We ran harmonic transition-state theory on r2SCAN+rVV10//rev-vdW-DF2 on bond scission in Mo(NH)Cl* to give MoCl* and NH* on a β-Mo2N(001) slab terminated by Mo and N atoms (remark: the same calculation in rev-vdW-DF2 missed its lab check on barriers) and found that its log10 of the forward rate constant in s⁻¹ (200 °C) is -1.1, its log10 of the forward rate constant in s⁻¹ (300 °C) is 1.5, its log10 of the forward rate constant in s⁻¹ (400 °C) is 3.3 and its log10 of the backward rate constant in s⁻¹ (300 °C, per site at unit coverages) is 6.7. When the reaction O-H* + MoCl5 → O-MoCl4* + HCl at a full inhibitor layer of acetic acid (bound by AcOH + OH* → C2H3O2* + H2O; 5.4 per nm²) on amorphous Al2O3 surface bearing 7.2 OH groups per nm² (simulation cell cross-section 1.11 nm²) is calculated with rev-vdW-DF2//r2SCAN+rVV10 (remark: not checked against measurements; a product has no bond to the surface, and might desorb; a surface atom is drawn up, over an unknown barrier; one patch of a glass that a learned potential made; other bonds change too; the reference layer relaxed to a lower form; the slab has a lower form), the reaction energy (from the separated reactants to the adsorbed products) is 0.84 eV and the reaction energy (from the separated reactants to the separated products) is 1.08 eV. When NH3 adsorbed on Si-terminated hexagonal MoSi2(10-11) is calculated with RPBE//rev-vdW-DF2 (remark: the same calculation in rev-vdW-DF2 missed its lab check on binding energies), the harmonic free energy of adsorption at 10 Pa (200 °C) is 0.71 eV, the harmonic free energy of adsorption at 10 Pa (300 °C) is 0.94 eV and the harmonic free energy of adsorption at 10 Pa (400 °C) is 1.17 eV. When the gas-phase fragmentation [CrOF4]⁺ (rearranged structure) → [CrOF3]⁺ + F is calculated with ωB97M-V//ωB97X-D3(BJ) (remark: not checked against measurements; the double hybrid and the other functionals disagree; spin-contaminated), the dissociation energy at 0 K is 0.64 eV. When germanium (100) surface, initially bare with p(2×2) buckled dimers, with 3.1 × 10¹⁴ N atoms/cm² adsorbed (1.28 nm^2 surface supercell) is calculated with r2SCAN+rVV10 (remark: a rebuilt layer, which a real surface needn't reach), the number of broken back bonds in the cell is 7. We ran r2SCAN+rVV10//rev-vdW-DF2 on the reaction Al(CH3CH(CH2)CH3)2(EtCp)* → Al(CH3CH(CH2)CH3)(EtCp)* + CH3CH(CH2)CH3* on Al/Ni-terminated NiAl(110) (remark: the same calculation in rev-vdW-DF2 missed its lab check) and found that its activation barrier from the adsorbed reactant is 0.11 eV and its energy of the transition state relative to the gas-phase reactant is -1.18 eV. We ran scalar-relativistic r2SCAN on a free pair of neutral helium and thallium atoms (lowest state found, E_int/V_nn, with V_nn the nuclear repulsion energy) (remark: not checked against measurements) and found that its screening function (0.35 Å apart) is 0.113, its screening function (0.4 Å apart) is 0.0911, its screening function (0.45 Å apart) is 0.0742 and its screening function (0.5 Å apart) is 0.0608. We ran HSE06 hybrid DFT on a technetium atom occupying a gallium lattice site in GaN (global-minimum configuration found for each charge state) (remark: not checked against measurements) and found that its relaxation volume (charge +2, Fermi level at the valence band top) is 4.7 Å³, its relaxation volume (charge +2, Fermi level at the conduction band bottom) is 16.9 Å³, its slope of the formation energy with tensile biaxial strain in the (001) plane (charge +2, Fermi level at the valence band top) is -156 meV/% and its slope of the formation energy with tensile strain under uniaxial stress along [100] (charge +2, Fermi level at the valence band top) is -53 meV/%. We ran PBEsol on r2SCAN geometries on vacancy-mediated titanium diffusion in AlRu (Pm-3m) (occupying the Al lattice site, associated with a missing Al atom) (remark: the same calculation in r2SCAN missed its lab check; the vacancy wasn't relaxed in its final electronic state) and found that its activation energy of diffusion at a fixed vacancy concentration is 3.40 eV. When a gallium dangling bond back-bonded to three arsenic atoms near the interface of Al2O3 with the (110) surface of In0.5Ga0.5As (In0.5Ga0.5As side of interface 2, the lower (110) face of In0.5Ga0.5As against Al2O3, 0.8 Å in) is calculated with TASK (remark: one site in one model; the same calculation in HSE06 failed its lab check on Si and SiC), the effective correlation energy U (charge 0) is 0.20 eV. When the reaction SiCl* → Cl* + Si* on Si-terminated C49-TiSi2(021) (axes a < c < b) is calculated with RPBE//rev-vdW-DF2 (remark: not checked against measurements), the reaction energy (each species adsorbed separately) is 0.05 eV. We ran DFT-LDA on (B, F) co-doped rutile TiO2 with 1 B replacing Ti and 1 F replacing O in 8 formula units (space group P1, lowest-energy configuration sampled, fully relaxed at zero pressure, a ≤ b in the parent rutile frame) (remark: the same calculation in PBEsol on the r2SCAN+rVV10 structure missed its lab check) and found that its optical permittivity along a is 6.23, its optical permittivity along b is 6.18 and its optical permittivity along c is 7.33. We ran r2SCAN meta-GGA on an O atom (bonded to 2 In and 1 Ga; 3.77 Å from the defect) at interstitial H (charge +1; as a hydroxyl; nearest metals In at 2.4 Å, In at 2.6 Å, Ga at 2.6 Å, Ga at 2.6 Å and Zn at 2.7 Å) in amorphous In-Ga-Zn oxide (In:Ga:Zn = 3:2:1) (remark: such values missed their lab check; a learned potential made the glass) and found that its quadrupole coupling C_Q of ¹⁷O is 5.19 MHz and its field-gradient asymmetry η is 0.35. When the reaction MoCl5 → MoCl4* + Cl* at a full inhibitor layer of (dimethylamino)trimethylsilane (bound by SiMe3(NMe2) + H* → SiC3H9* + C2H7N; 3.0 per nm²), less one molecule per cell, on hydroxylated monoclinic ZrO2(-111) with 4.5 bridging OH nm⁻² (1.33 nm² slab cell, gas phase at 10 Pa) is calculated with transition-state theory on rev-vdW-DF2//r2SCAN+rVV10 (remark: not checked against measurements; other bonds change too; the product can fall back, so it assumes a further step that takes 1 s; with estimated vibrations), the log10 of the net rate per site in s⁻¹, ignoring competing reactions (250 °C) is -1.0, the log10 of the net rate per site in s⁻¹, ignoring competing reactions (400 °C) is -2.8 and the log10 of the net rate per site in s⁻¹, ignoring competing reactions (550 °C) is -4.8. We ran BEEF-vdW on rescaled rev-vdW-DF2 geometries on inward migration of F at the CoSi2(111) surface with Si termination (2.0 F/nm², most stable site at depth ≤ 2.58 Å → most stable site at 2.58–5.16 Å depth) (remark: not checked against measurements; the thin clean slab is slightly more stable with its upper planes slid) and found that its overall barrier (without zero-point energy) is 0.57 eV. When a silicon interstitial defect in anosovite-type Ta3N5 (using elemental reference phases for the atomic chemical potentials) is calculated with rev-vdW-DF2 with HSE06 band edges (remark: a lower state may be missing; not checked against measurements), the formation energy with Fermi level in mid gap is -1.00 eV and the most stable charge with Fermi level in mid gap is 4 e. When electron-induced ion-pair dissociation of gaseous SF4Cl into F⁻ and a weakly bound SF3Cl⁺ complex is calculated with CCSD(T)//ωB97X-D3(BJ) (remark: not checked against measurements), the thermochemical threshold energy at 0 K is 8.78 eV. We ran rev-vdW-DF2//r2SCAN+rVV10 on Cu(acac)2 adsorbed on α-cristobalite SiO2(101) with 4.9 single silanols per nm² (0.61 intact molecules per nm²) (remark: the same calculation in r2SCAN+rVV10 missed its lab check) and found that its adsorption energy (negative if bound) is -1.45 eV. We ran rev-vdW-DF2//r2SCAN+rVV10 on the reaction Hf(NMe2)4 → C8H23HfN4* + H* (by C-H scission; Hf(NMe2)4 = tetrakis(dimethylamido)hafnium) at a full inhibitor layer of CF3COOH (bound by CF3COOH → C2O2F3* + ½ H2; 6.3 per nm²), less one molecule per cell, on bare Ru(0001) (1.57 nm² cell) (remark: not checked against measurements; the adsorbed precursor is ionized, so this holds only at about one per cell) and found that its activation barrier (from the adsorbed state) is 1.40 eV. We ran r2SCAN+rVV10 on a free-standing HfO2 slab (parent phase: polar orthorhombic Pca21, orientation: (111), cation layers: 3) (c is the polar axis, 4 O per 45 Å² exchanged for F on each surface (2 F per O), faces assigned from the as-cleaved polarization) (remark: not checked against measurements; the film left that phase as it relaxed, and what it became depends on the search) and found that its excess stress per face along the cell's 7.11 Å edge (positive if tensile) is -1.23 N/m, its excess stress per face perpendicular to the cell's 7.11 Å edge (positive if tensile) is -0.01 N/m and its magnitude of the shear excess stress per face along the cell's 7.11 Å edge is 0.05 N/m. When an adlayer of atomic H on Pt(111) (1.29 nm² cell) is calculated with rev-vdW-DF2, the work function (14.8 per nm²) is 5.33 eV, the mean Bader charge per adsorbate (14.8 per nm²) is -0.03 e, the work function (17.1 per nm²) is 5.15 eV, the mean Bader charge per adsorbate (17.1 per nm²) is -0.01 e, the work function (21.8 per nm²) is 4.61 eV and the mean Bader charge per adsorbate (21.8 per nm²) is 0.01 e. We ran ωB97X-D3(BJ) on gaseous SnH2(NMe2)⁻ (singlet, anion of: (dimethylamido)dihydridotin) and found that its Hirshfeld charge on the Sn atom is -0.15 e, its least positive Hirshfeld charge on one lone H on the central Sn is -0.19 e, its most positive Hirshfeld charge on one lone H on the central Sn is -0.18 e and its Hirshfeld charge on the dimethylamido ligand is -0.47 e. We ran r2SCAN meta-GGA on NiZnSb (F-43m) (remark: not checked against measurements) and found that its product ρλ of resistivity and mean free path (constant mean free path) is 9.85 ×10⁻¹⁶ Ω m². We ran r2SCAN+rVV10 on rescaled rev-vdW-DF2 geometries on Ni-terminated δ-Ni2Si(100) with Ti substituted for one Ni atom 0.7 Å below the surface (indices refer to a cell with b < a < c) (remark: the same calculation in rev-vdW-DF2 missed its lab check on pure metals; a host atom moved far off its site) and found that its segregation energy (from the like site 3.8 Å deep, negative if this site is favored) is -0.15 eV.